Calculated properties

We ran MACE-MPA-0 (machine-learned potential) on the (010) face of LaRu2AlO6 (lanthanum ruthenium aluminum oxide) in Pmn21, No. 31 (thickness t = 11.1 Å) and found that its specific surface energy is 0.72 J m⁻².
We ran MACE-MPA-0 (machine-learned potential) on the (010) face of VWGeSi3 in Amm2, No. 38 (thickness t = 9.0 Å) and found that its specific surface energy is 1.62 J m⁻².